Crystal & System & Method & Remark & E$_a$ for desorption of the gaseous product (Arrhenius, 250 °C) [eV] & log10 of the desorption rate constant of the gaseous product in s⁻¹ at 250 °C \\
\hline
OH-terminated amorphous SiO$_2$ (4.1 OH nm⁻²) & reaction O-H* + Si2Cl6 → O-Si(SiCl3)Cl2* + HCl, supercell area 1.45 nm², p$_{gas}$ = 10 Pa & transition-state theory on HSE06-D3(BJ)//r2SCAN+rVV10 & not checked against measurements; one patch of a glass that a learned potential made; the slab has a lower form & 0.32 & 12.0 \\